DFT results

Pd1 Pt1 Si2 [#31], (100) surface plane, 5.3 Å film | DFT (PBE) | density of states within about 0.2 eV of the Fermi level: 0.422 states/eV per atom
InGaSe2 [P3m1], sheet, 3 layers | PBE0@PBE | calculated smallest direct gap: 1.994 eV
Bi1 Sb1 Se1 Te2 [#160], two-dimensional crystal, 1 layer | optB88-vdW (remark: doubtful) | electron affinity: 3.5 eV
C5 Hf8 [#166] | DFT (PBEsol) | energy of formation: -0.8 eV per atom
TiMoP2 [Imm2] | DFT (PBE) | lowest optical phonon at the zone centre (negative if imaginary): 197.8 cm⁻¹
yttrium tantalate [#4], neutral vacant yttrium site (VY), 24-atom cell, from the pure elements | PET-OMat-S (machine-learned potential) | defect formation energy: 12.1 eV
arsenic selenide [#14], two-dimensional crystal, 2 layers | PBE+D3(BJ) | electron affinity: 4.0 eV
MnP-type PtGe [Pnma], (010) surface, 7.4 Å film | PET-OMat-S (machine-learned potential) | surface energy: 1.0 J/m²
WMoSe2Te2 [P-6m2] | HSE06@PBE | calculated widest gap near the Fermi level: 1.233 eV | calculated gap between filled and empty levels: 1.233 eV
4H-silicon carbide, (10-10) surface plane, 8.0 Å film, hydrogen-capped | r2SCAN meta-GGA | calculated band gap: 3.1 eV [observed: bulk SiC (4H, P63mc): band gap = 3.27 eV]
Ge1 S3 Se3 Sn2 [#8] | r2SCAN+rVV10 | lattice constant a: 19.07 Å | lattice constant b: 3.671 Å | lattice constant c: 6.063 Å | density: 5.033 g/cm³ | mean distance to the nearest neighbour: 2.548 Å | β of the conventional cell: 90.33 °
MgZn4S5 [R3m], (11-20) surface, 7.6 Å film | DFT-LDA | surface energy: 0.6 J/m²
As7 S12 Sb1 [#6] | DFT-LDA (remark: doubtful: it includes the strain energy of another functional's geometry) | energy of mixing from Sb2S3 and As2S3 in the Pnma structure: 7.788 meV/atom
C11b niobium disilicide, (100) surface plane, 8.2 Å film | DFT (PBEsol) | work function: 4.3 eV [observed: NbSi2 (P6222): work function = 4.19 eV (298 K)]
Co2 Ta1 [#227] | r2SCAN+rVV10 | density of states within about 0.4 eV of the Fermi level: 0.998 states/eV per atom | spin polarisation near the Fermi level: 1.57 % | largest spin moment on one atom: 1.396 μB
t-barium tetrafluorostannate, indium on the tin site (InSn), 1 in 4 | rev-vdW-DF2 | net spin moment of the cell: 0.998 μB | largest spin moment on one atom: 0.383 μB
Ta2HfSi6 [C222], (001) surface, 13.3 Å film | MACE-MPA-0 (machine-learned potential) | surface energy: 1.9 J/m²
Si2GeSn [P-4m2], neutral Sn vacancy, 32-atom cell, from the pure elements | DFT-LDA | defect formation energy: 2.8 eV
ordered WSe0.5Te1.5 [#6], two-dimensional crystal, 2 layers | vdW-DF-cx (remark: doubtful) | density of states within about 0.2 eV of the Fermi level: 0.173 states/eV per atom
Na9 P2 Sb1 [#71] | DFT (PBEsol) (remark: doubtful) | hole mass (harmonic mean over directions): 0.198 m_e
Ba2 O6 Sn1 Zr1 [#225] | rigid-ion Morse (force field) | volume: 14 Å³ per atom
Al2 As3 B2 Sb1 [#8] | SevenNet-l3i5 (machine-learned potential) | elastic Debye temperature: 332.6 K
aluminum nitride, two-dimensional crystal | DFT (PBE) | lattice constant a: 3.127 Å | height between the outermost atoms: 0.000 Å
Bi3SbTe6 [Cm], sheet, 3 layers | PBE+D3(BJ) | cleavage energy: 0.4 J/m²